| formula | symmetry | case | functional | valence band maximum below the vacuum level [eV] |
|---|---|---|---|---|
| Sr4PdO6 | R-3c | (10-11) surface, ending in O over 2 Sr, from the bulk band edges | HSE | 4.19 |
| tetragonal manganese iron telluride (MnFeTe<sub>2</sub>) | P-4m2 | (001) slab, outermost layer Te, subsurface MnFe, from the bulk band edges | r²SCAN+rVV10 | 5.10 |
| (010) orthorhombic ordered InAs<sub>0.25</sub>P<sub>0.75</sub> surface | Amm2 | outermost layer In<sub>2</sub>P<sub>2</sub>, subsurface In<sub>2</sub>AsP, from the bulk band edges | r²SCAN+rVV10 | 5.28 |
| PbTi2O6 | C2/m | (001) surface, ending in O over Ti, from the bulk band edges | r²SCAN | 7.49 |
| MgIn2Se2S2 | R-3m | (0001) surface, ending in Se over In, from the bulk band edges | HSE | 6.33 |
| rhombohedral gadolinium scandium oxide (Gd<sub>3</sub>ScO<sub>6</sub>) | R-3 | (10-11) slab, outermost layer a half layer of Gd, subsurface O, from the bulk band edges | HSE | 5.93 |
| (100) orthorhombic perovskite GaYO<sub>3</sub> surface | - | outermost layer 2 O, subsurface Y, from the bulk band edges | r²SCAN | 7.04 |
| (100) tetragonal bismuth pentafluoride surface | I4/m | outermost layer F, subsurface F, from the bulk band edges | HSE | 12.20 |
| Ag2GeTe2S | Cmc21 | (110) surface, ending in GeTeS over Ag, from the bulk band edges | r²SCAN+rVV10 | 5.20 |
| (010) orthorhombic ordered In<sub>0.2</sub>Al<sub>0.8</sub>Sb surface | Imm2 | outermost layer AlSb, subsurface AlSb, AlSb and InSb, from the bulk band edges | r²SCAN+rVV10 | 4.94 |
| Sr3Sn2O7 | I4/mmm | (100) surface, ending in Sr3Sn2O7 over Sr3Sn2O7, from the bulk band edges | HSE | 5.62 |
| (001) monoclinic GeSe<sub>2</sub>O<sub>6</sub> surface | P2<sub>1</sub>/c | outermost layer O, subsurface Se, from the bulk band edges | HSE | 9.22 |
| (20-1) monoclinic C<sub>6</sub>H<sub>2</sub>Cl<sub>3</sub>OTl surface | C2/c | outermost layer HCl (out of TlHOCl), subsurface C, C, Cl (out of HCl), C, C, H (out of HCl), C, C, TlO (out of TlHOCl) and Cl, from the bulk band edges | HSE | 5.88 |
| (10-11) trigonal Sr<sub>3</sub>Te<sub>2</sub>Se surface | P-3m1 | outermost layer a half layer of Se, subsurface Sr, from the bulk band edges | r²SCAN+rVV10 | 4.93 |
| (100) quadruple perovskite Mn<sub>4</sub>Cu<sub>3</sub>CaO<sub>12</sub> surface | - | outermost layer CaCu<sub>3</sub>O<sub>4</sub>, subsurface 2 O, from the bulk band edges | HSE | 5.21 |
| Sr2CuWO6 | I4/m | (001) surface, ending in O over 2 Sr, from the bulk band edges | r²SCAN | 3.97 |
| (10-10) hexagonal yttrium scandate surface | P6<sub>3</sub>/mmc | outermost layer ScO<sub>2</sub>, subsurface Y<sub>2</sub>O<sub>2</sub>, from the bulk band edges | HSE | 6.45 |
| (011) orthorhombic sodium triniobate surface | Ibam | outermost layer O, subsurface O and 2 O, from the bulk band edges | HSE | 8.45 |
| tetragonal silver indium aluminum selenide (Ag<sub>3</sub>InAl<sub>2</sub>Se<sub>6</sub>) | I-4 | (105) slab, outermost layer Ag, subsurface AgSe, from the bulk band edges | r²SCAN+rVV10 | 5.84 |
| sulvanite Cu3VS4 | P-43m | (111) surface, ending in V over 3 S, from the bulk band edges | r²SCAN | 4.38 |
| Ga2SbP | I-42d | (101) surface, ending in Sb over Ga, from the bulk band edges | r²SCAN | 4.62 |
| (010) monoclinic Ba<sub>2</sub>P<sub>7</sub>Cl surface | P2<sub>1</sub>/m | outermost layer a half layer of P, subsurface P, Ba<sub>2</sub>P<sub>3</sub>Cl, P, 2 P and P, from the bulk band edges | r²SCAN+rVV10 | 4.86 |
| (110) monoclinic SnMgAsP surface | Cc | outermost layer a half layer of As, subsurface Mg, As and Sn, from the bulk band edges | HSE | 4.87 |
| (11-1) triclinic Au<sub>2</sub>Sb<sub>3</sub>Xe<sub>2</sub>F<sub>19</sub> surface | P-1 | outermost layer F, subsurface F and F, from the bulk band edges | r²SCAN+rVV10 | 8.34 |